Computed values

crystal; system; theory; remark; C 1s core-level shift with respect to C_Si in the 0 charge state [eV]
α-quartz SiO2; pair made of substitutional C on the O site and substitutional C on the O site (C_O–C_O), charge 0, atom: C with 1 C at 1.39 Å and 2 Si at 1.87 to 1.89 Å, part of the defect; HSE06 ΔSCF on r2SCAN geometries; such values missed their lab check; -7.94